Simulation summary

Formula  Space group  Case  Theory  Remark  Result  experiment
wurtzite GaAs  P63mc  -  v2-sregTM  -  hole mass (harmonic mean over directions) 0.142 m_e; median energy of the optical transitions 3.907 eV  GaAs (F-43m): hole mass 0.45 m_e (valence band mass)
NaCaP  F-43m  -  r2SCAN meta-GGA  doubtful  hole mass (harmonic mean over directions) 3.313 m_e  -
TiZrO4  C2/m  +3% uniaxial strain along [001], other dimensions held  v2-sregTM  -  hole mass (harmonic mean over directions) 2.337 m_e  -
cubic SnO2  Pa-3, No. 205  +3.38% shear strain between [110] and [001]  DFT (PBEsol)  doubtful  hole mass (harmonic mean over directions) 2.333 m_e  -
ordered Ga0.25Al0.75Sb0.25P0.25As0.5  Imm2, No. 44  Imm2 order with 100% unlike pairs  r2SCAN+D3(BJ)  -  hole mass (harmonic mean over directions) 0.241 m_e; energy relative to the Amm2 order 9.354 meV/atom  -
Bi2O2S  Pnnm  -  r2SCAN meta-GGA  -  hole mass (harmonic mean over directions) 0.886 m_e  -
CaSF  C2/m, No. 12  -  HSE06 hybrid DFT  doubtful  hole mass (harmonic mean over directions) 4.257 m_e  -
LiAlHf2O6  Pmm2, No. 25  -  DFT (PBEsol)  doubtful  hole mass (harmonic mean over directions) 1.807 m_e  -